Calculations on a free-standing (110) slab of tetragonal (P42/nmc) HfO2 with 6 cation layers (Miller indices referred to a 3.6 × 3.6 × 5.2 Å cell, 2 NH3 adsorbed per 26 Å² surface cell on each side) with r2SCAN+rVV10 (remark: the same calculation in HSE06 missed its lab check; it may have no barrier to the lower form; sensitive to the arrangement of H; only metastable; the k-mesh can miss a band edge) yield an ionisation energy (from the bulk band edge, mean of both faces) of 5.53 eV.
With harmonic transition-state theory on r2SCAN+rVV10//rev-vdW-DF2, we obtain for the reaction CO* → C* + O* on Si-terminated NiSi2(111) precovered with 7.8 CO per nm² (in-plane cell area 1.15 nm²) (remark: the same calculation in rev-vdW-DF2 missed its lab check on clean surfaces' barriers; the surface itself rearranges; an adsorbed state may be short-lived; the layer has a lower arrangement that the search missed; the layer is metastable) a log10 of the forward rate constant in s⁻¹ (200 °C) of -2.6, a log10 of the forward rate constant in s⁻¹ (300 °C) of 0.2 and a log10 of the forward rate constant in s⁻¹ (400 °C) of 2.2.
With r²SCAN, we obtain for an O atom (bonded to 1 In, 1 Ga and 1 Zn; 1.52 Å from the defect) at interstitial H (charge +1; as a hydroxyl; nearest metals Ga at 2.3 Å, In at 2.5 Å, In at 2.5 Å, Ga at 2.6 Å and Ga at 2.8 Å) in amorphous In-Ga-Zn oxide (In:Ga:Zn = 1:4:1) (remark: not checked against measurements; a learned potential made the glass; without the cell's charged background, about 0.2 eV higher per unit of positive charge; with the core hole its sign may differ) an initial-state O 1s binding-energy shift (relative to its element's mean in the defect-free film) of 0.32 eV and an initial-state O 1s binding-energy shift (relative to the same atom without the defect) of 0.59 eV.
With HSE06 on r2SCAN+rVV10 geometries, we obtain for polar orthorhombic HfO2 (space group Pca2_1) with 3.12% of the cations replaced by Mg and 6.25% by Ta (stress-free, Hf29Ta2MgO64 SQS supercell, one configuration) (remark: not checked against measurements) a calculated band gap (counting any defect levels) of 5.33 eV.